First-principles data

We ran DFT-r2SCAN on an In atom (bonded to 6 O; 3.47 Å from the defect) at interstitial H (charge +1; as a hydroxyl; nearest metals Ga at 2.4 Å, Ga at 2.6 Å, Zn at 2.6 Å, Zn at 2.9 Å and Ga at 3.0 Å) in InGaZnO4 in a low-density amorphous state at 5.53 g/cm³ (remark: not checked against measurements; a learned potential made the glass; without the cell's charged background, about 0.2 eV higher per unit of positive charge; with the core hole its sign may differ) and found that its initial-state In 1s binding-energy shift (relative to its element's mean in the defect-free film) is -0.03 eV and its initial-state In 1s binding-energy shift (relative to the same atom without the defect) is 0.10 eV.